Sr2Ir3Rh [R-3m] was studied in DFT (PBEsol), where its energy of formation equals -0.22 eV per atom. Within hybrid DFT (HSE06), the Ag_Al defect in delafossite CuAlO2 [R-3m] (1 in 16) is found to have a substitution energy of 9.71 eV. Within DFT (r2SCAN), Cs2OsCl6 [Fm-3m] is found to have a density of states within about 0.2 eV of the Fermi level of 0.765 states/eV per atom, a spin polarisation near the Fermi level of -100 % and a largest spin moment on one atom of 1.528 μB. Within r2SCAN+D3(BJ)-ATM, the neutral Ag_As defect in Ag2ZnAsS4 [I-4] (32-atom cell) is found to have a density of states within about 0.4 eV of the Fermi level of 0.226 states/eV per atom. Within hybrid DFT (HSE06), a ZnVO3(001) slab [P-1] (15.0 Å film) is found to have a mean distance to the nearest neighbour of 1.805 Å, a distance between the film's outermost nuclei of 13.75 Å and a shortest distance between two atoms of 1.656 Å. Within DFT (PBEsol), a neutral Pd vacancy (10-fold site) in MnPd5Bi [P4/mmm] (28-atom cell, from the pure elements) is found to have a defect formation energy of 1.27 eV. Ru6CoRhAl8 [Cmmm] was studied in PET-OMat-S (machine-learned potential), where its energy of formation equals -0.69 eV per atom. a TlPO3(001) slab [P2_1/c] (6.0 Å film) was studied in DFT (PBEsol), where its computed smallest direct gap equals 4.259 eV.